Simulation summary

With ωB97M-V//r2SCAN+rVV10, we obtain for Ta(NtBu)(NEt2)3 adsorbed on bare Si(100), with buckled dimers (p(2×2)) (coverage 0.42 per nm², reacted: split into TaC12H29N3 (on Si) and C4H10N (on Si), 1 Ta-N bond opened) (remark: the same calculation in r2SCAN+rVV10 missed its lab check; other products may be lower) an adsorption energy with surface reaction, referenced to the gas-phase molecule (exothermic negative) of -4.11 eV.

Calculations on adsorbed MoO2Cl2 on a bare β-Ga2O3 (010) surface (coverage 0.73 per nm², reacted: split into MoO2Cl (on Ga and O) and Cl (on Ga), 1 Mo-Cl bond opened) with rev-vdW-DF2//r2SCAN+rVV10 (remark: not checked against measurements; the surface is metastable, as it has a lower form; other products may be lower) yield an adsorption energy with surface reaction, referenced to the gas-phase molecule (exothermic negative) of -3.69 eV.

With vdW-DF2, we obtain for TiCl4 adsorbed on bare RuAl(110) (coverage 1.00 per nm², reacted: split into TiCl3 (on Al and Ru) and Cl (on Al and Ru), 1 Ti-Cl bond opened) (remark: the same calculation in r2SCAN+rVV10 missed its lab check; other products may be lower) an adsorption energy with surface reaction, referenced to the gas-phase molecule (exothermic negative) of -1.67 eV.

With r2SCAN+rVV10, we obtain for MeCHO adsorbed on amorphous Si3N4 with 4.3 NH2 and 4.3 NH per nm² (coverage 0.86 per nm², reacted: its O on 1 Si, 1 of its C on 1 N, inserted into a surface bond, and in the surface 1 Si-N bond opened) (remark: not checked against measurements; one small patch, and a learned potential made the glass; the surface is metastable, as it has a lower form; other products may be lower) an adsorption energy with surface reaction, referenced to the gas-phase molecule (exothermic negative) of -1.61 eV.

With HSE06-D3//r2SCAN+rVV10, we obtain for AlMe2Cl adsorbed on GaN(10-10), with one F on each top Ga and one H on each top N (coverage 1.01 per nm², reacted: split into AlCH3FCl (with F from the surface, on F) and CH3 (on Ga), 1 Al-C bond opened) (remark: not checked against measurements; counts from the monomer, though the vapour can be largely dimers; other products may be lower) an adsorption energy with surface reaction, referenced to the gas-phase molecule (exothermic negative) of -2.65 eV.

With r2SCAN+rVV10, we obtain for an atomic F adsorbate on Ge(110) capped with one H per top Ge atom (coverage 0.74 per nm², reacted: HF (with H from the surface, unbound)) (remark: not checked against measurements; other products may be lower) an adsorption energy with surface reaction, referenced to the gas-phase molecule (exothermic negative) of -3.05 eV.

With r2SCAN+rVV10, we obtain for acetylacetone (enol) adsorbed on dried amorphous SiO2, with strained, exposed Si and 1.4 free OH per nm² (coverage 0.69 per nm², reacted: split into C5H7O2 (on Si) and H (on O), 1 O-H bond opened) (remark: this method missed its lab check; one small patch, and a learned potential made the glass; the surface is metastable, as it has a lower form; other products may be lower) an adsorption energy with surface reaction, referenced to the gas-phase molecule (exothermic negative) of -2.64 eV.

Calculations on ZrCl4 adsorbed on bare bixbyite In2O3(111) (coverage 0.56 per nm², reacted: split into ZrCl3 (on In and O) and Cl (on In), 1 Zr-Cl bond opened) with rev-vdW-DF2//r2SCAN+rVV10 (remark: not checked against measurements; other products may be lower) yield an adsorption energy with surface reaction, referenced to the gas-phase molecule (exothermic negative) of -2.91 eV.

Calculations on Ga(CH3)3 adsorbed on the clean InP(110) surface (coverage 0.68 per nm², reacted: split into GaC2H6 (on P) and CH3 (on In), 1 Ga-C bond opened) with rev-vdW-DF2//r2SCAN+rVV10 (remark: the same calculation in r2SCAN+rVV10 missed its lab check; other products may be lower) yield an adsorption energy with surface reaction, referenced to the gas-phase molecule (exothermic negative) of -1.16 eV.

Calculations on CF3COOH on am-HfO2 with a surface OH concentration of 6.7×10¹⁴ cm⁻² (coverage 0.84 per nm², reacted: split into C2O2F3 (on Hf) and H (on O), 1 O-H bond opened) with rev-vdW-DF2//r2SCAN+rVV10 (remark: not checked against measurements; one small patch, and a learned potential made the glass; other products may be lower) yield an adsorption energy with surface reaction, referenced to the gas-phase molecule (exothermic negative) of -1.55 eV.

Calculations on SiMe2Cl2 adsorbed on bare C54-TiSi2(001) (coverage 0.64 per nm², reacted: split into SiC2H6Cl (on Si and Ti) and Cl (on Ti), 1 Si-Cl bond opened) with optB88-vdW (remark: not checked against measurements; the thin slab distorts; the surface is metastable, as it has a lower form; other products may be lower) yield an adsorption energy with surface reaction, referenced to the gas-phase molecule (exothermic negative) of -2.34 eV.

With HSE06-D3//r2SCAN+rVV10, we obtain for acetylacetone (enol) adsorbed on bare monoclinic ZrO2(-111) (coverage 0.75 per nm², reacted: split into C5H7O2 (on Zr) and H (on O), 1 O-H bond opened) (remark: other products may be lower) an adsorption energy with surface reaction, referenced to the gas-phase molecule (exothermic negative) of -2.73 eV.

Calculations on CH2(ads) on TiN(111) with NH termination, one NH on every next nitrogen lattice site (coverage 1.08 per nm², reacted: CH3 (with H from the surface, on N)) with RPBE (remark: not checked against measurements; an idealized termination; other products may be lower) yield an adsorption energy with surface reaction, referenced to the gas-phase molecule (exothermic negative) of -3.87 eV.

Calculations on CF2 adsorbed on Si0.5Ge0.5(100)-(2×1), with one Cl on each dimer atom (coverage 0.82 per nm², reacted: its C on 1 Ge and 1 Si, inserted into a surface bond, and in the surface 1 Ge-Si bond opened) with r2SCAN+rVV10 (remark: not checked against measurements; one random arrangement of the alloy; other products may be lower) yield an adsorption energy with surface reaction, referenced to the gas-phase molecule (exothermic negative) of -2.18 eV.

With r2SCAN+rVV10, we obtain for Et2Zn on a clean Ta(110) surface (coverage 0.81 per nm², reacted: split into ZnC2H5 (on Ta) and C2H5 (on Ta), 1 Zn-C bond opened) (remark: this method missed its lab check; other products may be lower) an adsorption energy with surface reaction, referenced to the gas-phase molecule (exothermic negative) of -3.23 eV.

With r2SCAN+rVV10, we obtain for ClF3 adsorbed on the Ir(111)(2×2)-O surface with O in fcc hollows at 1/4 ML (coverage 0.98 per nm², reacted: split into Cl (on Ir) and 3 × F (on Ir), 3 Cl-F bonds opened) (remark: not checked against measurements; other products may be lower) an adsorption energy with surface reaction, referenced to the gas-phase molecule (exothermic negative) of -7.30 eV.